{"formula": "a free-standing (011) film of 6 cation layers cut from polar orthorhombic (Pca21) Hf0.5Zr0.5O2", "case": "polar axis c, Hf and Zr in alternate planes, with 1 × (F⁻ added on the positive face and O replaced by F on the negative face) per 37 Å² cell", "xc": "r²SCAN+rVV10", "remark": "not checked against measurements", "effective coordination number in cation layer 1 (counted from the polarization's positive face)": 5.5, "effective coordination number in cation layer 2 (counted from the polarization's positive face)": 6.5, "effective coordination number in cation layer 3 (counted from the polarization's positive face)": 6.8, "effective coordination number in cation layer 4 (counted from the polarization's positive face)": 6.6, "effective coordination number in cation layer 5 (counted from the polarization's positive face)": 6.8, "effective coordination number in cation layer 6 (counted from the polarization's positive face)": 5.2}
{"formula": "a free-standing (-111) film of 5 cation layers cut from monoclinic (P21/c) HfO2", "case": "with 4 HF taken up on each face per 44 Å² cell", "xc": "r²SCAN+rVV10", "remark": "not checked against measurements", "effective coordination number in cation layer 1 (counted from the surface, mean of both faces)": 7.1, "effective coordination number in cation layer 2 (counted from the surface, mean of both faces)": 6.7, "effective coordination number in cation layer 3 (counted from the surface, mean of both faces)": 6.7}
{"formula": "unsupported 5-cation-layer (100) slab cleaved from ferroelectric o-ZrO2 (Pca21)", "case": "polar c axis, bare surfaces", "xc": "r²SCAN+rVV10", "remark": "not checked against measurements; it may have no barrier to the lower form; only metastable", "effective coordination number in cation layer 1 (counted from the surface, mean of both faces)": 4.7, "effective coordination number in cation layer 2 (counted from the surface, mean of both faces)": 5.9, "effective coordination number in cation layer 3 (counted from the surface, mean of both faces)": 6.2}